Simulation summary

Q: What does r²SCAN give for RbCaPbF7 [Cmcm]?
A: The average volume per atom is 16.8 Å3/atom.

Q: What does r2SCAN+U+rVV10 give for Co(OH)F [R3m]?
A: The average volume per atom is 10.2 Å3/atom.

Task: estimate the r²SCAN result for Pd4 V3 [#191].
Answer: average volume per atom 14.1 Å3/atom

Q: What does r2SCAN+U+rVV10 give for Cl4 Fe1 Mn1 [#12]?
A: The average volume per atom is 22.2 Å3/atom.

Task: estimate the r²SCAN result for La2AlP3 [C2/c].
Answer: average volume per atom 24.4 Å3/atom

Q: What does r²SCAN give for Ge2 Ir1 [#140]?
A: The average volume per atom is 15.9 Å3/atom.

Task: estimate the r²SCAN result for Sr2PdPt3Zn4 [P-4m2].
Answer: average volume per atom 19.4 Å3/atom

Q: What does r²SCAN give for Pt9 Sn1 Zr2 [#123]?
A: The average volume per atom is 16.3 Å3/atom.